When CuAl3O6 (space group #148) is calculated with DFT-r2SCAN, the atomic volume is 8.8 A^3/atom.
We ran DFT-r2SCAN on Ti4Mo (space group I4/m) and found that its atomic volume is 16.9 A^3/atom.
When ScZr4Ti3Fe16 (space group R3m) is calculated with DFT-r2SCAN, the atomic volume is 14.3 A^3/atom.
We ran DFT-r2SCAN on BeCN2 (space group #9) and found that its atomic volume is 7.4 A^3/atom.